First-principles data

interstitial O near the a-SiO2/a-InGaZnO4 interface, 1.2 Å into the amorphous InGaZnO4 from interface 1, bonded to 1 In + 1 O at charge +2, bonded to 2 Ga + 1 In at charge -2 by r2SCAN (remark: one site in one model; shallow levels aren't counted; includes a wider rearrangement of the stack; the defect moves or rebonds away from this site) → stable charge state q at EF = EV (amorphous InGaZnO4) 2 e, stable charge state at the CBM of amorphous InGaZnO4 -2 e